Task: estimate the DFT-r2SCAN result for CuLaP in P6<sub>3</sub>/mmc.
Answer: theoretical band gap 0.0 eV

Q: What does r2SCAN+rVV10 give for SrNaPO<sub>4</sub> in C2/m?
A: The atomic volume is 13 A^3/atom.

Q: What does DFT-r2SCAN give for La2SmAl6 in P6/mmm (remark: 4f moments left out)?
A: The net spin moment is 0.0 Bohr magnetons per atom.

Task: estimate the DFT (LDA) result for ZrFeAs in P-62m (compare: mixture).
Answer: volume in the local-density approximation 14.41 A^3/atom, formation energy in the local density approximation -0.818 eV per atom and largest atomic magnetic moment in the local density approximation 0.00 μB

Task: estimate the r2SCAN+rVV10 result for NiAs-type nickel polonide.
Answer: net spin moment 0.0 Bohr magnetons per atom

Task: estimate the RPBE result for TbPdGa2 (0 1 0) in Cmcm.
Answer: nitrogen adsorption energy calculated with the RPBE functional -0.44 eV

Task: estimate the DFT-r2SCAN result for HfBaN<sub>2</sub> in P4/nmm.
Answer: ρ 7.97 g/cm³, decomposition energy (negative if stable) -115 meV atom⁻¹ and energy of cohesion 6.07 eV per atom

Task: estimate the DFT-r2SCAN result for the Ru<sub>2</sub>DyLaSi<sub>2</sub>(001) surface in P4/nmm.
Answer: specific surface energy 0.4 J/m^2

Q: What does DFT-PBE give for the PtV<sub>7</sub>(110) surface in I4/mmm?
A: The specific surface energy is 2.8 J/m^2.

Q: What does DFT-r2SCAN give for MgAcSi in P4/nmm?
A: The maximum atomic magnetic moment μ<sub>max</sub> is 0.23 μB, the magnetization is 0.11 T, the absolute DOS spin polarization at E<sub>F</sub> is 8 % and the FM stabilisation energy against the most favourable competing order is 13.5 meV per magnetic atom.

Task: estimate the rev-vdW-DF2 result for strontium fluoride iodide (SrIF) in P4/nmm.
Answer: E<sub>form</sub> -3.0 eV per atom

Task: estimate the DFT-r2SCAN result for CsAuH2 in P4/mmm.
Answer: net spin moment 0.0 Bohr magnetons per atom

Task: estimate the DFT-PBE result for Hf2GaSb3 in P-4m2.
Answer: ρ 9.75 g/cm³, decomposition energy (negative if stable) -26 meV atom⁻¹, energy of cohesion 4.36 eV per atom and DOS(E<sub>F</sub>) 0.38 per eV per atom

Task: estimate the DFT-HSE06 result for ZrIn<sub>2</sub>Br<sub>6</sub> in P4/mnc.
Answer: theoretical E<sub>g</sub> (direct) 2.88 eV

Task: estimate the DFT-r2SCAN result for ScBaRbGe<sub>2</sub>O<sub>7</sub> in P2<sub>1</sub>/m.
Answer: E<sub>form</sub> -2.6 eV per atom

Q: What does DFT-PBE give for LiGaGe in P63mc?
A: The net spin moment is 0.0 Bohr magnetons per atom.